Computed values

Compound, Symmetry, System, Method, Surface formation energy [J/m²]
La3Ni2B2N3, "I4/mmm, no. 139", "(100)-oriented surface, 7.4-Å-thick slab", PBEsol, 1.60